r²SCAN+rVV10 with independent particles and HSE06's gap predicts that Zr3O3N2 in Cmcm, #63 has an Abbe number Vd of 23.2, a variation of the optical absorption onset with polarisation of 0.30 eV, an IPA optical dielectric constant of 5.09, a photovoltaic efficiency limit for an absorber thickness of 500 nm of 0.0 % and an α at λ = 589 nm of 0.00 per μm.
r²SCAN with independent particles and HSE06's gap predicts that TaSr2KO5 in I4/mcm, #140 has an Abbe number Vd of 33.2.
r²SCAN+rVV10 with independent particles and HSE06's gap gives BaLi2Te2 in P-3m1, #164 an Abbe number Vd of 10.5, a variation of the optical absorption onset with polarisation of 0.08 eV, an IPA optical dielectric constant of 5.15 and an α at λ = 589 nm of 0.00 per μm.
r²SCAN with independent particles and HSE06's gap gives perovskite CrYO3 an Abbe number Vd of 38.6, a variation of the optical absorption onset with polarisation of 0.10 eV, an IPA optical dielectric constant of 4.35, a photovoltaic efficiency limit for an absorber thickness of 30 nm of 0.0 % and an α at λ = 589 nm of 0.00 per μm.
r²SCAN with independent particles and HSE06's gap predicts that CaO3 in Aea2, #41 has an Abbe number Vd of 53.2, a variation of the optical absorption onset with polarisation of 0.24 eV, an IPA optical dielectric constant of 2.86, a photovoltaic efficiency limit for an absorber thickness of 500 nm of 0.0 % and an α at λ = 589 nm of 0.00 per μm.
r²SCAN+rVV10 with independent particles and HSE06's gap gives SrCu2O2 in I41/amd an Abbe number Vd of 11.7, a variation of the optical absorption onset with polarisation of 0.18 eV, an IPA optical dielectric constant of 5.03, a photovoltaic efficiency limit for an absorber thickness of 500 nm of 3.2 % and an α at λ = 589 nm of 0.00 per μm.
r²SCAN with independent particles and HSE06's gap predicts that orthorhombic MgSiN2 in Pna21, #33 has an Abbe number Vd of 45.3, a variation of the optical absorption onset with polarisation of 0.31 eV, an IPA optical dielectric constant of 3.87, a photovoltaic efficiency limit for an absorber thickness of 500 nm of 0.0 % and an α at λ = 589 nm of 0.00 per μm.
r²SCAN with independent particles and HSE06's gap predicts that HfTi3O8 in P2/c has an Abbe number Vd of 23.1, a variation of the optical absorption onset with polarisation of 0.05 eV, an IPA optical dielectric constant of 5.27, a photovoltaic efficiency limit for an absorber thickness of 500 nm of 0.0 % and an α at λ = 589 nm of 0.00 per μm.
r²SCAN with independent particles and HSE06's gap predicts that BiRb3O3 in P213, #198 has an Abbe number Vd of 19.9, a variation of the optical absorption onset with polarisation of 0.00 eV, an IPA optical dielectric constant of 3.19, a photovoltaic efficiency limit for an absorber thickness of 500 nm of 0.0 % and an α at λ = 589 nm of 0.00 per μm.
r²SCAN+rVV10 with independent particles and G0W0's gap gives Mg3ZnTe4 in I-42m an Abbe number Vd of 15.7, a variation of the optical absorption onset with polarisation of 0.00 eV, an IPA optical dielectric constant of 5.17, a photovoltaic efficiency limit for an absorber thickness of 30 nm of 0.1 % and an α at λ = 589 nm of 0.00 per μm.
r²SCAN+U with independent particles and r²SCAN+U's gap predicts that Mo2MgO4 in Fd-3m, #227 has an Abbe number Vd of 21.8, an IPA optical dielectric constant of 4.57, an α at λ = 589 nm of 0.00 per μm and a photovoltaic efficiency limit for an absorber thickness of 30 nm of 0.15 %.
r²SCAN+rVV10 with independent particles and HSE06's gap gives GaIn3O6 in R3, #146 an Abbe number Vd of 24.6, a variation of the optical absorption onset with polarisation of 0.12 eV, an IPA optical dielectric constant of 4.01, a photovoltaic efficiency limit for an absorber thickness of 500 nm of 1.7 % and an α at λ = 589 nm of 0.00 per μm.
r²SCAN with independent particles and HSE06's gap predicts that Ta2O5 in Pmmn, #59 has an Abbe number Vd of 25.3, a variation of the optical absorption onset with polarisation of 0.15 eV, an IPA optical dielectric constant of 4.32, a photovoltaic efficiency limit for an absorber thickness of 500 nm of 0.0 % and an α at λ = 589 nm of 0.00 per μm. When Ta2O5 (phase not stated) is measured, the electronic permittivity is 4.84 (refractive index squared).
r²SCAN with independent particles and HSE06's gap gives Y2CaGe4O12 in Cmme, #67 an Abbe number Vd of 50.1, a variation of the optical absorption onset with polarisation of 0.19 eV, an IPA optical dielectric constant of 3.12, a photovoltaic efficiency limit for an absorber thickness of 500 nm of 0.0 % and an α at λ = 589 nm of 0.00 per μm.
r²SCAN+rVV10 with independent particles and HSE06's gap gives Cs2NaNbSe4 in Fddd an Abbe number Vd of 8.0, a variation of the optical absorption onset with polarisation of 0.22 eV, an IPA optical dielectric constant of 4.39, a photovoltaic efficiency limit for an absorber thickness of 500 nm of 4.3 % and an α at λ = 589 nm of 0.00 per μm.
r²SCAN with independent particles and HSE06's gap gives Mg3Te2Se in Cc an Abbe number Vd of 13.6, a variation of the optical absorption onset with polarisation of 0.12 eV, an IPA optical dielectric constant of 4.95, a photovoltaic efficiency limit for an absorber thickness of 500 nm of 2.3 % and an α at λ = 589 nm of 0.00 per μm.